Formula; Space group; Case; Theory; Remark; Computed band gap [eV]
LaBiO2Se; #11; -1.5% uniaxial strain along [001]; DD-r2SCANH; -; 3.52
KHBr2; #166; -3.6% uniaxial strain along [1-100]; hybrid DFT (HSE06); -; 5.60
K2FBr; #166; -; GW (G0W0@r2SCAN); -; 7.12
ordered CaAs0.25P2.75; #1; +1% biaxial strain in the (100) plane; GW (G0W0@PBE); -; 1.78
ScCu4Ga; #216; -; AM05; -; 0.00
Ta3Ru; #225; on the lattice of Ta3Nb; HSEsol; -; 0.00
Ca4PdPtAu2P4; Imm2; -; HSEsol; -; 0.00
TiNbCoSi2; I-4m2; -; PBEsol+DMFT; -; 0.00
Al3B2As5; #44; +1.5% biaxial strain in the (100) plane; hybrid DFT (HSE06); -; 1.27
K2BaSrI6; #12; -; r2SCAN+rVV10+SOC; -; 3.70
MgCdZnO3; #8; -; HSEsol; -; 2.29
CsVI3; #194; -; hybrid DFT (HSE06); not the ground state; 3.41